DFT-PBEsol gives Pt$_2$Al$_3$ (space group I4/mmm, tetragonal) (remark: without LO-TO splitting) a highest zone-center phonon of 421 cm⁻¹.

PET-OMat-S (machine-learned potential) predicts that ScMn$_5$ (space group F$\bar{4}$3m, cubic) (remark: not the ground state; without LO-TO splitting) has a highest zone-center phonon of 322 cm⁻¹.

DFT-r2SCAN predicts that M'-lutetium orthotantalate (space group P2/c, monoclinic) (under biaxial strain of -1.2% in the (100) plane) (remark: without LO-TO splitting) has a highest zone-center phonon of 823 cm⁻¹.

DFT-PBEsol predicts that PdAuSn (space group I4mm) (remark: without LO-TO splitting) has a highest zone-center phonon of 157 cm⁻¹.

DFT-r2SCAN gives C49 hafnium disilicide (space group Cmcm, orthorhombic) (P = 4 GPa) (remark: without LO-TO splitting) a highest zone-center phonon of 471 cm⁻¹.

DFT-PBEsol gives BaSr$_2$Zn (space group P4mm, tetragonal) (remark: without LO-TO splitting) a highest zone-center phonon of 108 cm⁻¹.

PET-OMat-S (machine-learned potential) predicts that Mg$_2$CdSe$_2$Te (space group Cmc2$_1$, orthorhombic) (remark: without LO-TO splitting) has a highest zone-center phonon of 280 cm⁻¹.

DFT-PBEsol gives α-ZnP2 (space group P43212) (+2% biaxial strain in the (001) plane) (remark: without LO-TO splitting) a highest zone-center phonon of 465 cm⁻¹.

DFT-r2SCAN gives Au$_3$Ag$_2$ (space group C2/m, monoclinic) (under biaxial strain of +2.4% in the (001) plane) (remark: without LO-TO splitting) a highest zone-center phonon of 145 cm⁻¹.

PET-OMat-S (machine-learned potential) gives Al$_4$P$_2$AsSb (space group P$\bar{4}$m2, tetragonal) (remark: without LO-TO splitting) a highest zone-center phonon of 419 cm⁻¹.

DFT-HSE06 predicts that Cs$_4$Na$_2$Li$_2$TeSe$_3$ (space group Fmm2, orthorhombic) (P = 3 GPa) (remark: without LO-TO splitting) has a highest zone-center phonon of 318 cm⁻¹.

DFT-PBEsol gives TiCu$_4$ZnAl$_2$ (space group P4/mmm, tetragonal) (remark: without LO-TO splitting) a highest zone-center phonon of 329 cm⁻¹.

DFT-r2SCAN predicts that LiCaIrH6 (space group F-43m) (remark: without LO-TO splitting) has a highest zone-center phonon of 2115 cm⁻¹.

DFT-PBEsol gives Au$_2$Ag (space group Immm, orthorhombic) (remark: without LO-TO splitting) a highest zone-center phonon of 144 cm⁻¹.

DFT-PBEsol gives Ba$_2$CdCaSe$_4$ (space group P2/m, monoclinic) (constrained to the Ba$_2$SrCaSe$_4$ lattice) (remark: without LO-TO splitting) a highest zone-center phonon of 182 cm⁻¹.

DFT-r2SCAN gives LaCu$_2$Au (space group P4/mmm, tetragonal) (remark: without LO-TO splitting) a highest zone-center phonon of 144 cm⁻¹.

PET-MAD-S 1.6 (machine-learned potential) gives φ-AgIn$_2$ (space group I4/mcm, tetragonal) (remark: without LO-TO splitting) a highest zone-center phonon of 169 cm⁻¹.

DFT-PBEsol gives Cu$_2$SnTe$_3$ (space group Imm2, orthorhombic) (remark: without LO-TO splitting) a highest zone-center phonon of 184 cm⁻¹.

SevenNet-l3i5 (machine-learned potential) gives LiZn$_2$GaS$_4$ (space group I$\bar{4}$2m, tetragonal) (remark: without LO-TO splitting) a highest zone-center phonon of 386 cm⁻¹.

SevenNet-l3i5 (machine-learned potential) gives TlInZnSiTe$_4$ (space group I222, orthorhombic) (uniaxial [100] strain of +1.5%, laterally clamped) (remark: without LO-TO splitting) a highest zone-center phonon of 326 cm⁻¹.

DFT-PBEsol gives MnNi (space group Cmmm) (remark: doubtful; without LO-TO splitting) a highest zone-center phonon of 278 cm⁻¹.

DFT-PBEsol predicts that Hf$_2$NiAl (space group Pmm2, orthorhombic) (remark: without LO-TO splitting) has a highest zone-center phonon of 342 cm⁻¹.

DFT-r2SCAN predicts that Zr$_4$Ru (space group I4/m, tetragonal) (remark: without LO-TO splitting) has a highest zone-center phonon of 208 cm⁻¹.

DFT-PBEsol predicts that Sc5YN6 (space group Pmmm) (remark: without LO-TO splitting) has a highest zone-center phonon of 628 cm⁻¹.